| Compound | Space group | System | Theory | Result |
|---|---|---|---|---|
| MgZnSn<sub>2</sub>As<sub>4</sub> | I-4, No. 82 | carbon substituting for arsenic (C<sub>As</sub>) | r²SCAN+rVV10 with HSE06 band edges | (0/-) acceptor level above the valence band 0.02 eV; (0/-) acceptor level below the conduction band 0.95 eV |
| Zn<sub>2</sub>GaPN<sub>4</sub> | I-4, No. 82 | carbon substituting for nitrogen (C<sub>N</sub>), Δμ from equilibrium with the host's decomposition products | r²SCAN with HSE06 band edges | midgap formation energy 2.06 eV |